Calculated properties

Compound  Symmetry  Functional  Result
SrTiF6·2H2O  P21/c  r2SCAN meta-GGA  strontium electric field gradient (Vzz) 2.49 ×10²¹ V/m²; EFG asymmetry parameter η at the Sr site 0.23; absolute value of eQV_zz/h at the strontium nucleus 18.3 MHz; highest zero-field quadrupole resonance frequency of the Sr nuclei 3.04 MHz; titanium electric field gradient (Vzz) 1.05 ×10²¹ V/m²; EFG asymmetry parameter η at the Ti site 0.38
rhombohedral Tl3Ce3HfS8  R-3m  r2SCAN+rVV10  thallium electric field gradient (Vzz) -7.85 ×10²¹ V/m²; EFG asymmetry parameter η at the Tl site 0.21; hafnium electric field gradient (Vzz) 1.27 ×10²¹ V/m²; EFG asymmetry parameter η at the Hf site 0.00; absolute value of eQV_zz/h at the hafnium nucleus 104 MHz; highest zero-field quadrupole resonance frequency of the Hf nuclei 22.2 MHz
rhombohedral Ca3Ni6RuB2  R-3m  r2SCAN meta-GGA  nickel electric field gradient (Vzz) -2.31 ×10²¹ V/m²; EFG asymmetry parameter η at the Ni site 0.02; absolute value of eQV_zz/h at the nickel nucleus 9.03 MHz; highest zero-field quadrupole resonance frequency of the Ni nuclei 4.52 MHz; ruthenium electric field gradient (Vzz) -14.1 ×10²¹ V/m²; EFG asymmetry parameter η at the Ru site 0.00
Ag2MnSnCl6  R-3  r2SCAN+U+rVV10  tin electric field gradient (Vzz) -1.60 ×10²¹ V/m²; EFG asymmetry parameter η at the Sn site 0.04; chlorine electric field gradient (Vzz) 5.84 ×10²¹ V/m²; EFG asymmetry parameter η at the Cl site 0.88; absolute value of eQV_zz/h at the chlorine nucleus 11.5 MHz; highest zero-field quadrupole resonance frequency of the Cl nuclei 6.47 MHz
tetragonal CaRh2GaSi  P4/nmm  r2SCAN meta-GGA  calcium electric field gradient (Vzz) 1.30 ×10²¹ V/m²; EFG asymmetry parameter η at the Ca site 0.00; absolute value of eQV_zz/h at the calcium nucleus 1.29 MHz; highest zero-field quadrupole resonance frequency of the Ca nuclei 0.275 MHz; gallium electric field gradient (Vzz) -2.01 ×10²¹ V/m²; EFG asymmetry parameter η at the Ga site 0.00
tetragonal NpMn2Ge2  I4/mmm  r2SCAN meta-GGA  manganese electric field gradient (Vzz) -1.53 ×10²¹ V/m²; EFG asymmetry parameter η at the Mn site 0.36; absolute value of eQV_zz/h at the manganese nucleus 12.2 MHz; highest zero-field quadrupole resonance frequency of the Mn nuclei 3.59 MHz; germanium electric field gradient (Vzz) 7.89 ×10²¹ V/m²; EFG asymmetry parameter η at the Ge site 0.11
hexagonal barium oxide  P6_3/m  r2SCAN+rVV10  barium electric field gradient (Vzz) 18.8 ×10²¹ V/m²; EFG asymmetry parameter η at the Ba site 0.57; absolute value of eQV_zz/h at the barium nucleus 107 MHz; highest zero-field quadrupole resonance frequency of the Ba nuclei 56.5 MHz; oxygen electric field gradient (Vzz) 1.87 ×10²¹ V/m²; EFG asymmetry parameter η at the O site 0.27
triclinic RaCrP2O7  P-1  r2SCAN+U  radium electric field gradient (Vzz) -19.0 ×10²¹ V/m²; EFG asymmetry parameter η at the Ra site 0.59; chromium electric field gradient (Vzz) -1.55 ×10²¹ V/m²; EFG asymmetry parameter η at the Cr site 0.79; absolute value of eQV_zz/h at the chromium nucleus 5.61 MHz; highest zero-field quadrupole resonance frequency of the Cr nuclei 3.09 MHz
LaPtCuSn2  I-4m2  r2SCAN meta-GGA  lanthanum electric field gradient (Vzz) -1.38 ×10²¹ V/m²; EFG asymmetry parameter η at the La site 0.00; absolute value of eQV_zz/h at the lanthanum nucleus 6.86 MHz; highest zero-field quadrupole resonance frequency of the La nuclei 1.47 MHz; copper electric field gradient (Vzz) -0.78 ×10²¹ V/m²; EFG asymmetry parameter η at the Cu site 0.00
MgAg6Sn  P4/mmm  r2SCAN meta-GGA  magnesium electric field gradient (Vzz) -0.59 ×10²¹ V/m²; EFG asymmetry parameter η at the Mg site 0.00; absolute value of eQV_zz/h at the magnesium nucleus 2.82 MHz; highest zero-field quadrupole resonance frequency of the Mg nuclei 0.845 MHz; tin electric field gradient (Vzz) -1.19 ×10²¹ V/m²; EFG asymmetry parameter η at the Sn site 0.00
orthorhombic HfV14W  Cmmm  r2SCAN meta-GGA  hafnium electric field gradient (Vzz) 11.9 ×10²¹ V/m²; EFG asymmetry parameter η at the Hf site 0.41; absolute value of eQV_zz/h at the hafnium nucleus 969 MHz; highest zero-field quadrupole resonance frequency of the Hf nuclei 204 MHz; tungsten electric field gradient (Vzz) -7.08 ×10²¹ V/m²; EFG asymmetry parameter η at the W site 0.20
orthorhombic AgAlTeS  I2_12_12_1  r2SCAN+rVV10  tellurium electric field gradient (Vzz) 15.7 ×10²¹ V/m²; EFG asymmetry parameter η at the Te site 0.43; sulfur electric field gradient (Vzz) -7.27 ×10²¹ V/m²; EFG asymmetry parameter η at the S site 0.30; absolute value of eQV_zz/h at the sulfur nucleus 12.2 MHz; highest zero-field quadrupole resonance frequency of the S nuclei 6.19 MHz
hexagonal Ti3Ni2Au3  P-62m  r2SCAN meta-GGA  titanium electric field gradient (Vzz) -1.98 ×10²¹ V/m²; EFG asymmetry parameter η at the Ti site 0.63; absolute value of eQV_zz/h at the titanium nucleus 11.8 MHz; highest zero-field quadrupole resonance frequency of the Ti nuclei 2.43 MHz; nickel electric field gradient (Vzz) 4.10 ×10²¹ V/m²; EFG asymmetry parameter η at the Ni site 0.00
monoclinic PdInBi3  C2/m  r2SCAN+rVV10  palladium electric field gradient (Vzz) 0.70 ×10²¹ V/m²; EFG asymmetry parameter η at the Pd site 0.44; absolute value of eQV_zz/h at the palladium nucleus 11.1 MHz; highest zero-field quadrupole resonance frequency of the Pd nuclei 3.23 MHz; indium electric field gradient (Vzz) 15.6 ×10²¹ V/m²; EFG asymmetry parameter η at the In site 0.37
rhombohedral BaNi2In  R-3m  r2SCAN meta-GGA  barium electric field gradient (Vzz) -13.9 ×10²¹ V/m²; EFG asymmetry parameter η at the Ba site 0.00; absolute value of eQV_zz/h at the barium nucleus 79.1 MHz; highest zero-field quadrupole resonance frequency of the Ba nuclei 39.6 MHz; nickel electric field gradient (Vzz) 4.09 ×10²¹ V/m²; EFG asymmetry parameter η at the Ni site 0.00
monoclinic Tl2GeCl2F4  C2/m  r2SCAN+rVV10  chlorine electric field gradient (Vzz) 14.4 ×10²¹ V/m²; EFG asymmetry parameter η at the Cl site 0.11; absolute value of eQV_zz/h at the chlorine nucleus 28.4 MHz; highest zero-field quadrupole resonance frequency of the Cl nuclei 14.2 MHz; fluorine electric field gradient (Vzz) 14.7 ×10²¹ V/m²; EFG asymmetry parameter η at the F site 0.12
Mn2O(PO4)  C2/c  r2SCAN+U  phosphorus electric field gradient (Vzz) -1.17 ×10²¹ V/m²; EFG asymmetry parameter η at the P site 0.71
monoclinic C15H18O2S  P2_1  r2SCAN+rVV10  sulfur electric field gradient (Vzz) -21.6 ×10²¹ V/m²; EFG asymmetry parameter η at the S site 0.81; absolute value of eQV_zz/h at the sulfur nucleus 36.2 MHz; highest zero-field quadrupole resonance frequency of the S nuclei 20.0 MHz
monoclinic Ti2RhPt6  C2/m  r2SCAN meta-GGA  titanium electric field gradient (Vzz) 1.21 ×10²¹ V/m²; EFG asymmetry parameter η at the Ti site 0.12; absolute value of eQV_zz/h at the titanium nucleus 7.25 MHz; highest zero-field quadrupole resonance frequency of the Ti nuclei 1.55 MHz; rhodium electric field gradient (Vzz) -5.91 ×10²¹ V/m²; EFG asymmetry parameter η at the Rh site 0.07
PaIBr  C2/m  r2SCAN+rVV10  iodine electric field gradient (Vzz) 8.83 ×10²¹ V/m²; EFG asymmetry parameter η at the I site 0.08; absolute value of eQV_zz/h at the iodine nucleus 147 MHz; highest zero-field quadrupole resonance frequency of the I nuclei 44.0 MHz; bromine electric field gradient (Vzz) 3.19 ×10²¹ V/m²; EFG asymmetry parameter η at the Br site 0.55
Na3RhO4  P2/c  r2SCAN meta-GGA  rhodium electric field gradient (Vzz) -4.38 ×10²¹ V/m²; EFG asymmetry parameter η at the Rh site 0.08
tetragonal copper(I) tetrabromoaluminate  P-42c  r2SCAN+rVV10  copper electric field gradient (Vzz) -0.43 ×10²¹ V/m²; EFG asymmetry parameter η at the Cu site 0.00; absolute value of eQV_zz/h at the copper nucleus 2.29 MHz; highest zero-field quadrupole resonance frequency of the Cu nuclei 1.14 MHz; aluminum electric field gradient (Vzz) 0.174 ×10²¹ V/m²; EFG asymmetry parameter η at the Al site 0.98
orthorhombic SrAg5Ga2  Immm  r2SCAN meta-GGA  strontium electric field gradient (Vzz) -3.33 ×10²¹ V/m²; EFG asymmetry parameter η at the Sr site 0.51; absolute value of eQV_zz/h at the strontium nucleus 24.5 MHz; highest zero-field quadrupole resonance frequency of the Sr nuclei 4.00 MHz; gallium electric field gradient (Vzz) 5.49 ×10²¹ V/m²; EFG asymmetry parameter η at the Ga site 0.75
monoclinic CdSn3I6Br2  C2/m  r2SCAN+rVV10  cadmium electric field gradient (Vzz) -1.85 ×10²¹ V/m²; EFG asymmetry parameter η at the Cd site 0.41; bromine electric field gradient (Vzz) -20.2 ×10²¹ V/m²; EFG asymmetry parameter η at the Br site 0.81; absolute value of eQV_zz/h at the bromine nucleus 151 MHz; highest zero-field quadrupole resonance frequency of the Br nuclei 83.2 MHz